Crystal  Space group  System  Functional  Remark  Result
In4Se3  #58  shear strain of +5.4% between the [010] and [001] directions  PET-MAD-S 1.6 (machine-learned potential)  -  energy difference ΔE with respect to the unstrained lattice 6.002 meV atom⁻¹; shear component of the stress tensor 1.245 GPa
B4CoFeNi2  #6  -  WC  -  density of states within about 0.2 eV of the Fermi energy 0.424 states/eV per atom
C14H18Br2N2Pd  P-1  at 2 GPa  HSE06+D3(BJ)  -  calculated band gap 3.7 eV
AlO3Si  #162  ε_biax = +1.5% in the (0001) plane, all other strains zero  r²SCAN  doubtful  CBM effective mass 1.16 m0